* aluminum orthotantalate (C2/m, no. 12), (001) surface, thickness t = 18.6 Å: r²SCAN EA 2.90 eV